Computed values

bare Ru(10-10), reaction HfCl4 → HfCl4* (between the inhibitors) at a full inhibitor layer of (dimethylamino)trimethylsilane (bound by SiMe3(NMe2) → SiC5H14N* + ½ H2; 2.2 per nm²), 0.92 nm² cell | rev-vdW-DF2//r2SCAN+rVV10 (remark: not checked against measurements; its electronic state is in doubt; r2SCAN+rVV10's magnetism here may be an artefact; the top may be a constrained point on the way into the layer) | ΔE‡ relative to the separated reactants: -0.27 eV | reaction barrier from the adsorbed state: 0.44 eV
bare cubic TaN(100), distorted, reaction MoO2Cl2 → MoOCl2* + O* at a full inhibitor layer of aniline (bound by aniline → C6H6N* + ½ H2; 3.9 per nm²), 1.54 nm² supercell | optB88-vdW//r2SCAN+rVV10 (remark: not checked against measurements; from a constrained structure, not a true saddle; its electronic state is in doubt; other bonds change too; the ideal slab's distortion is peculiar to this cell) | ΔE‡ relative to the separated reactants: -0.91 eV | increase in TS energy caused by the inhibitor, relative to the uninhibited surface, each at its best site: 3.90 eV
amorphous SiO2 with 4.1 OH per nm², reaction O-H* + RuCpEt(CO)2 → O-RuEt(CO)2* + CpH (RuCpEt(CO)2 = dicarbonyl(cyclopentadienyl)(ethyl)ruthenium) at a full inhibitor layer of bis(dimethylamino)dimethylsilane (bound by SiMe2(NMe2)2 + H* → SiC4H12N* + C2H7N; 2.1 per nm²), 1.45 nm² cell | optB88-vdW//r2SCAN+rVV10 (remark: not checked against measurements; an unconfirmed saddle; one patch of a glass that a learned potential made; the slab has a lower form) | ΔE‡ relative to the separated reactants: 1.37 eV | reaction barrier from the adsorbed state: 2.39 eV | increase in TS energy caused by the inhibitor, relative to the uninhibited surface, each at its best site: 1.24 eV
bare W(110), reaction [C4H7O]* + Mo(cht)(CO)3 → [C4H7O]Mo(cht)(CO)2* + CO (Mo(cht)(CO)3 = tricarbonyl(cycloheptatriene)molybdenum) at a full inhibitor layer of butanal (bound by butanal → C4H7O* + ½ H2; 4.0 per nm²), less one molecule per cell,, 1.48 nm² cell | optB88-vdW//r2SCAN+rVV10 (remark: not checked against measurements; a spectator ligand has slipped on or left its metal; an unconfirmed saddle) | ΔE‡ relative to the separated reactants: -0.72 eV | reaction barrier from the adsorbed state: 1.79 eV
amorphous Al2O3 with 7.2 OH per nm², reaction O-H* + ZnEt2 → O-ZnEt* + C2H6 (ZnEt2 = diethylzinc) at a full inhibitor layer of (dimethylamino)trimethylsilane (bound by SiMe3(NMe2) + H* → SiC3H9* + C2H7N; 2.7 per nm²), 1.11 nm² cell | optB88-vdW//r2SCAN+rVV10 (remark: not checked against measurements; one patch of a glass that a learned potential made; the slab has a lower form) | ΔE‡ relative to the separated reactants: -0.04 eV | reaction barrier from the adsorbed state: 0.85 eV | increase in TS energy caused by the inhibitor, relative to the uninhibited surface, each at its best site: 0.59 eV | ΔE, separated reactants → adsorbed products: -1.69 eV | reaction energy to the fully separated products, referenced to the separated reactants: -1.33 eV
amorphous HfO2 with 6.7 OH per nm², reaction O-H* + HfCl4 → O-HfCl3* + HCl at a full inhibitor layer of 1,2,4-triazole (bound by triazole + OH* → C2H2N3* + H2O; 4.2 per nm²), less one molecule per cell,, 1.19 nm² cell | r2SCAN+rVV10 (remark: not checked against measurements; an unconfirmed saddle; one patch of a glass that a learned potential made) | ΔE‡ relative to the separated reactants: -0.20 eV | reaction barrier from the adsorbed state: 1.21 eV | increase in TS energy caused by the inhibitor, relative to the uninhibited surface, each at its best site: 1.45 eV
bare molybdenum(110), reaction Ru(cymene)(chd) → Ru(chd)* + cymene* (Ru(cymene)(chd) = (1,3-cyclohexadiene)(p-cymene)ruthenium), 1.12 nm² supercell | optB88-vdW//r2SCAN+rVV10 (remark: r2SCAN+rVV10 missed its lab check on barriers; a higher saddle may lie on the way; crowded by its periodic images) | ΔE‡ relative to the separated reactants: -2.62 eV
bare copper(111), reaction Ru(PhEt)(Et-chd) → Ru(PhEt)* + Et-chd* (Ru(PhEt)(Et-chd) = (1-ethyl-1,4-cyclohexadiene)(ethylbenzene)ruthenium) at a full inhibitor layer of acetic acid (bound by AcOH → C2H3O2* + ½ H2; 6.7 per nm²), 1.48 nm² supercell | optB88-vdW//r2SCAN+rVV10 (remark: not checked against measurements; a surface atom is drawn up, over an unknown barrier; from a constrained structure, not a true saddle) | ΔE‡ relative to the separated reactants: 1.77 eV | reaction barrier from the adsorbed state: 2.54 eV | increase in TS energy caused by the inhibitor, relative to the uninhibited surface, each at its best site: 1.95 eV
Mo native oxide, modeled as a-MoO3 with 4.1 OH/nm², reaction Ru(tmm)(CO)3 → Ru(tmm)(CO)2* + CO (Ru(tmm)(CO)3 = tricarbonyl(trimethylenemethane)ruthenium) at a full inhibitor layer of butanethiol (bound by BuSH + OH* → C4H9S* + H2O; 4.1 per nm²), 1.46 nm² supercell | rev-vdW-DF2//r2SCAN+rVV10 (remark: not checked against measurements; an unconfirmed saddle; one patch of a glass that a learned potential made) | ΔE‡ relative to the separated reactants: 2.15 eV | reaction barrier from the adsorbed state: 2.80 eV | increase in TS energy caused by the inhibitor, relative to the uninhibited surface, each at its best site: 1.29 eV
amorphous Si3N4 with 4.3×10¹⁴ cm⁻² NH2 and 4.3×10¹⁴ cm⁻² NH, reaction N-H* + HfCl4 → N-HfCl3* + HCl at a full inhibitor layer of (3-aminopropyl)triethoxysilane (bound by APTES → SiC9H22NO3* + H*; 1.7 per nm²), less one molecule per cell,, 1.16 nm² supercell | optB88-vdW//r2SCAN+rVV10 (remark: not checked against measurements; an unconfirmed saddle; its edge-sharing tetrahedra may be unusually reactive; one patch of a glass that a learned potential made; the slab has a lower form) | ΔE‡ relative to the separated reactants: -1.71 eV | reaction barrier from the adsorbed state: 0.64 eV | increase in TS energy caused by the inhibitor, relative to the uninhibited surface, each at its best site: -0.49 eV
Si(100)-(2×1), with one NH2 and one H on each dimer, and every NH2 on the same side of the row, reaction N-H* + Hf(NMe2)4 → N-Hf(NMe2)3* + HNMe2 (Hf(NMe2)4 = tetrakis(dimethylamido)hafnium) at a full inhibitor layer of butanethiol (bound by BuSH + NH2* → C4H9S* + NH3; 3.4 per nm²), less one molecule per cell,, 1.18 nm² cell | r2SCAN+rVV10 (remark: not checked against measurements; an unconfirmed saddle) | ΔE‡ relative to the separated reactants: -0.01 eV | reaction barrier from the adsorbed state: 0.84 eV
clean NiAl(110) surface, reaction [C4H9S]* + Ru(EtCp)2 → EtCp* + [C4H9S]Ru(EtCp) (Ru(EtCp)2 = bis(ethylcyclopentadienyl)ruthenium) at a full inhibitor layer of butanethiol (bound by BuSH → C4H9S* + ½ H2; 6.5 per nm²), 0.92 nm² supercell | r2SCAN+rVV10 (remark: not checked against measurements; a surface atom is drawn up, over an unknown barrier; an inhibitor lifts off the surface, over an unknown barrier; from a constrained structure, not a true saddle) | ΔE‡ relative to the separated reactants: 4.81 eV
Si0.5Ge0.5(100), with OH on each dimer's Si and H on its Ge, on alternate sides of the row, reaction O-H* + MoO2Cl2 → O-MoOCl2(OH)*, 1.22 nm² cell | r2SCAN+rVV10 (remark: this method missed its lab check on barriers; one random arrangement of the alloy) | ΔE‡ relative to the separated reactants: 0.04 eV
disordered RuO2 layer on Ru(0001), with 3.8 OH per nm² (a model of ruthenium's native oxide), reaction Ru(EtCp)2 → C14H17Ru* + H* (by C-H scission, and then H2O leaves to the gas; Ru(EtCp)2 = bis(ethylcyclopentadienyl)ruthenium) at a full inhibitor layer of pyridine (bound by pyridine → pyridine*; 1.9 per nm²), 1.57 nm² cell | r2SCAN+rVV10 (remark: not checked against measurements; one patch of a glass that a learned potential made; the reference layer relaxed to a lower form) | ΔE‡ relative to the separated reactants: -0.10 eV | reaction barrier from the adsorbed state: 1.07 eV | increase in TS energy caused by the inhibitor, relative to the uninhibited surface, each at its best site: 0.32 eV | ΔE, separated reactants → adsorbed products: -0.69 eV | reaction energy to the fully separated products, referenced to the separated reactants: 0.24 eV
amorphous TiO2 surface with an OH density of 4.1 nm⁻², reaction [C5H7O2]* + TiCl4 → Cl* + [C5H7O2]TiCl3* at a full inhibitor layer of acetylacetone (enol) (bound by Hacac + OH* → C5H7O2* + H2O; 2.0 per nm²), less one molecule per cell,, 1.46 nm² supercell | optB88-vdW//r2SCAN+rVV10 (remark: not checked against measurements; from a constrained structure, not a true saddle; one patch of a glass that a learned potential made) | ΔE‡ relative to the separated reactants: -0.34 eV | reaction barrier from the adsorbed state: 0.62 eV
rutile SnO2(110) with 4.7 nm⁻² terminal OH and 4.7 nm⁻² bridging OH, reaction O-H* + HfCl4 → O-HfCl3* + HCl at a full inhibitor layer of (dimethylamino)trimethylsilane (bound by SiMe3(NMe2) + H* → SiC3H9* + C2H7N; 2.3 per nm²), 1.29 nm² supercell | rev-vdW-DF2//r2SCAN+rVV10 (remark: not checked against measurements; from a constrained structure, not a true saddle; sensitive to the slab's thickness) | ΔE‡ relative to the separated reactants: 1.74 eV | reaction barrier from the adsorbed state: 1.99 eV | increase in TS energy caused by the inhibitor, relative to the uninhibited surface, each at its best site: 2.42 eV